Calculated properties

Pd3PtIn4 (R-3m) by r²SCAN → ε_2^inter(0.5 eV) 27, ε_2^inter(0.75 eV) 7.5, ε_2^inter(1 eV) 3.7, ε_2^inter(1.25 eV) 3.1, ε_2^inter(1.5 eV) 2.9, ε_2^inter(2 eV) 6.0
Ti19O30 (P1) by r²SCAN+U → m_n* at 11° to the bc-plane normal 20 m₀, electron effective mass at 11° from the b axis 30 m₀
Cs4NaPa3Se8 (R-3m) by r²SCAN+rVV10 → energy above the convex hull 6 meV atom⁻¹, crystal binding energy relative to isolated atoms 4.50 eV atom⁻¹, theoretical density 5.84 g/cm^3, E_form (SOC) -1.589 eV atom⁻¹
CaAgRuF6 (P42nm) by r²SCAN → asymptotic Curie temperature -0.14 K
C4H12CoN2O6S2 (P21/c) by r²SCAN+rVV10 → heat of formation -0.62 eV atom⁻¹
Nb3Al3C (Fd-3m) by r²SCAN → n(Nb 4d) per atom summed over filled states 4.2, E_F-referenced center of mass of the occupied Nb 4d partial DOS -2.65 eV, n(Al 3p) per atom summed over filled states 2.2, E_F-referenced center of mass of the occupied Al 3p partial DOS -3.97 eV, n(C 2p) per atom summed over filled states 3.2, E_F-referenced center of mass of the occupied C 2p partial DOS -4.01 eV
Ra3MnTa2O9 (P-3m1) by r²SCAN+U → valence-band hole effective mass within the ab plane 1.7 m₀, hole effective mass along the c axis 1.8 m₀
Ti2CoPdCu2Al2 (P-4m2) by r²SCAN → n(Cu 3d) per atom summed over filled states 9.7, E_F-referenced center of mass of the occupied Cu 3d partial DOS -3.63 eV, n(Al 3p) per atom summed over filled states 2.8, E_F-referenced center of mass of the occupied Al 3p partial DOS -3.34 eV
Ta3NbGa2C2 (P3m1) by r²SCAN → average QTAIM atomic volume of Ta 13.7 Å3, average QTAIM atomic volume of Nb 13.6 Å3, average QTAIM atomic volume of Ga 18.6 Å3, average QTAIM atomic volume of C 11.0 Å3
Bi(SO3)F (P21/m) by r²SCAN → energy separation between the two highest valence bands 0.00 eV
CsFeCr2O8 (C2/m) by r²SCAN+U → energy separation to the next valence band of the same spin 0.09 eV
Ni5Ir4Si4 (I4/m) by r²SCAN → electronic density of states N(E_F) with SO coupling 0.59 per eV per atom, atomization energy per atom with SOC 5.58 eV atom⁻¹
Ni3Pd3Se8 (R-3m) by r²SCAN → DOS at the Fermi level 0.54 per eV per atom
SrMg2RhZn (P4/mmm) by r²SCAN → Mg–Rh nearest-neighbor distance 2.47 angstrom, Rh–Zn nearest-neighbor distance 2.47 angstrom, Sr–Mg nearest-neighbor distance 3.50 angstrom
HfAgIn2 (P4/mmm) by r²SCAN → ε_2^inter(0.5 eV) 22, ε_2^inter(0.75 eV) 23, ε_2^inter(1 eV) 28, ε_2^inter(1.25 eV) 27, ε_2^inter(1.5 eV) 26, ε_2^inter(2 eV) 29
InGaSn5 (P4/mmm) by r²SCAN → n(Ga 4p) per atom summed over filled states 2.1, E_F-referenced center of mass of the occupied Ga 4p partial DOS -4.36 eV, n(Sn 5s) per atom summed over filled states 1.6, E_F-referenced center of mass of the occupied Sn 5s partial DOS -6.48 eV, n(Sn 5p) per atom summed over filled states 2.2, E_F-referenced center of mass of the occupied Sn 5p partial DOS -3.24 eV
NiTiTaO6 (P42nm) by r²SCAN+U → n(O 2p) per atom summed over filled states 4.9, normalized first moment of the occupied O 2p projected density of states about the VBM -2.88 eV
CaLa2Zn4Si4 (Immm) by r²SCAN → elastic tensor component C11 165 GPa, elastic tensor component C12 42.1 GPa, elastic tensor component C13 47.4 GPa, elastic tensor component C22 114 GPa, elastic tensor component C23 55.0 GPa, elastic tensor component C33 165 GPa
Ho4OsBr4 (C2/c) by r²SCAN+rVV10 → average QTAIM atomic volume of Ho 17.9 Å3, average QTAIM atomic volume of Os 34.0 Å3, average QTAIM atomic volume of Br 34.0 Å3
C4H14N2O10S2V (P-1) by r²SCAN+U+rVV10 → m(V) 0.71 Bohr magnetons
Y3Au2Si4 (C2/m) by r²SCAN → elastic tensor component C44 67.6 GPa, elastic tensor component C55 67.4 GPa, elastic tensor component C66 63.7 GPa, elastic tensor component C15 -23.3 GPa, elastic tensor component C25 -19.8 GPa, elastic tensor component C35 -27.6 GPa
Rb2Li3F5 (Ibam) by r²SCAN shifted to the HSE06 gap → index of refraction for a-polarized light (589 nm) 1.36, index of refraction for b-polarized light (589 nm) 1.37, refractive index along the c axis at 589 nm 1.36
Ba2Al2Ge2P (C2/m) by r²SCAN → absorption cross section per unit volume of a small sphere in water from 400 to 700 nm 11 μm²/μm³, absorption cross section per unit volume of a small sphere in water from 700 to 1350 nm 6.5 μm²/μm³
Sr2NiPt4Ge3 (P-4m2) by r²SCAN → electronic density of states N(E_F) with SO coupling 0.54 per eV per atom